First-principles data

- trigonal Hf2 S3 Se3 Sn1 (space group P3m1), +3% biaxial (0001) strain at constant perpendicular cell length: r2SCAN+D3(BJ) average nearest-neighbor distance 2.636 Å, shortest S–neighbor distance in the first coordination shell 2.570 Å, longest S–neighbour distance in the first coordination sphere 2.614 Å
- tetragonal Au1 Cu3 Zn4 (space group P4/mmm), under +4.5% shear between [100] and [001]: r2SCAN meta-GGA average nearest-neighbor distance 2.539 Å, shortest Zn–neighbor distance in the first coordination shell 2.503 Å, longest Zn–neighbour distance in the first coordination sphere 3.341 Å
- trigonal Si1 Sn1 (space group P3m1), +2.4% biaxial (10-10) strain at constant perpendicular cell length: DFT (PBEsol) average nearest-neighbor distance 2.590 Å, shortest Si–neighbor distance in the first coordination shell 2.528 Å, longest Si–neighbour distance in the first coordination sphere 2.660 Å
- rhombohedral As1 H1 Sr1 (space group R3m), in the unit cell of SrPH: r2SCAN meta-GGA average nearest-neighbor distance 1.924 Å, mean radius of the first coordination shell around the arsenic site 1.540 Å
- tetragonal Ga1 In1 Ti2 (space group P4/mmm), in the unit cell of Ti2InAl: r2SCAN meta-GGA average nearest-neighbor distance 2.810 Å, average Ga-site bond length (12 nearest neighbors) 2.819 Å
- tetragonal Ag1 O4 Sb1 Zn1 (space group I-4), in the unit cell of AgZnPO4: HSE06 hybrid DFT average nearest-neighbor distance 1.926 Å, average Sb-site bond length (4 nearest neighbors) 1.859 Å
- tetragonal Al1 Mg1 Pt2 (space group I4/mmm), in the unit cell of MgPt2In: r2SCAN meta-GGA average nearest-neighbor distance 2.815 Å, average Al-site bond length (12 nearest neighbors) 2.863 Å
- cubic Al1 Cr3 (space group Pm-3n), in the unit cell of Cr3Si: r2SCAN meta-GGA average nearest-neighbor distance 2.306 Å, average Al-site bond length (12 nearest neighbors) 2.504 Å
- orthorhombic Ge3 Si7 (space group Imm2), in the unit cell of Sn3Si7: r2SCAN meta-GGA average nearest-neighbor distance 2.489 Å, average Ge-site bond length (4 nearest neighbors) 2.526 Å
- monoclinic Al2 N4 Sc1 Y1 (space group P2/m), in the unit cell of ScInAl2N4: r2SCAN meta-GGA average nearest-neighbor distance 2.107 Å, average Y-site bond length (6 nearest neighbors) 2.278 Å
- Cs2MoO2S2 (space group C2/c), -3.6% biaxial strain in the (001) plane, other dimensions held: r2SCAN meta-GGA average nearest-neighbor distance 2.234 Å, shortest Cs–neighbor distance in the first coordination shell 2.983 Å, longest Cs–neighbour distance in the first coordination sphere 3.031 Å
- Ca2SnTe3 (space group Immm), +2% uniaxial strain along [010], other dimensions held: r2SCAN meta-GGA average nearest-neighbor distance 3.200 Å, shortest Sn–neighbor distance in the first coordination shell 3.211 Å, longest Sn–neighbour distance in the first coordination sphere 3.256 Å
- tetragonal Ag1 Ba1 Ge1 Zn2 (space group I4mm), in the unit cell of BaMg2AgGe: r2SCAN meta-GGA average nearest-neighbor distance 2.877 Å, average Zn-site bond length (4 nearest neighbors) 2.708 Å
- monoclinic Cd1 Ge1 O4 Sn1 Zn1 (space group Pm), under +1.5% shear between [010] and [001]: r2SCAN meta-GGA average nearest-neighbor distance 2.001 Å, shortest Ge–neighbor distance in the first coordination shell 1.937 Å, longest Ge–neighbour distance in the first coordination sphere 2.567 Å
- hexagonal diamond silicon (space group P6_3/mmc), under +3% shear between [1-100] and [0001]: HSE06 hybrid DFT average nearest-neighbor distance 2.344 Å, shortest Si–neighbor distance in the first coordination shell 2.342 Å, longest Si–neighbour distance in the first coordination sphere 2.369 Å
- beta-lead dioxide, under uniaxial strain of +1.5% in the [100] direction, other dimensions fixed: r2SCAN meta-GGA average nearest-neighbor distance 2.183 Å, shortest O–neighbor distance in the first coordination shell 2.183 Å, longest O–neighbour distance in the first coordination sphere 2.185 Å
- hexagonal Al3 Cu2 Y1 (space group P6/mmm), under +3% shear between [0001] and [11-20]: r2SCAN meta-GGA average nearest-neighbor distance 2.601 Å, shortest Cu–neighbor distance in the first coordination shell 2.502 Å, longest Cu–neighbour distance in the first coordination sphere 2.566 Å
- In2C3N6 (space group C2/m), +3% uniaxial strain along [100], other dimensions held: HSE06 hybrid DFT average nearest-neighbor distance 1.383 Å, shortest C–neighbor distance in the first coordination shell 1.181 Å, longest C–neighbour distance in the first coordination sphere 1.272 Å
- tetragonal Au1 Cu1 Mg2 (space group P4/mmm), in the unit cell of Mg2AuAg: r2SCAN meta-GGA average nearest-neighbor distance 2.844 Å, average Cu-site bond length (8 nearest neighbors) 2.844 Å
- monoclinic As1 Ca1 H1 (space group P2_1/m), in the unit cell of SrAsH: HSE06 hybrid DFT average nearest-neighbor distance 1.951 Å, average Ca-site bond length (3 nearest neighbors) 2.769 Å
- tetragonal Ag2 Cu1 Nb1 (space group P4/mmm), in the unit cell of NbRu2Cu: r2SCAN meta-GGA average nearest-neighbor distance 2.673 Å, average Ag-site bond length (12 nearest neighbors) 2.708 Å
- cubic Al1 N1 Y3 (space group Pm-3m), +1.6% biaxial (111) strain at constant perpendicular cell length: r2SCAN meta-GGA average nearest-neighbor distance 2.606 Å, shortest N–neighbor distance in the first coordination shell 2.410 Å, longest N–neighbour distance in the first coordination sphere 2.410 Å
- tetragonal Ga2 N1 Sc4 (space group I4/mmm), in the unit cell of Y4Ga2N: DFT (PBEsol) average nearest-neighbor distance 2.460 Å, mean radius of the first coordination shell around the scandium site 2.277 Å
- tetragonal Al2 Ga1 P2 Sb1 (space group I-4m2), under uniaxial strain of -3.6% in the [001] direction, other dimensions fixed: r2SCAN meta-GGA average nearest-neighbor distance 2.408 Å, shortest Sb–neighbor distance in the first coordination shell 2.573 Å, longest Sb–neighbour distance in the first coordination sphere 2.573 Å